Simulation summary

TaTi3Si4 in Pmmm, -3% strain applied along the [100] axis
functional: DFT-PBEsol
maximum first-shell bond length around silicon: 2.919 Å
average transverse strain: 1.020 %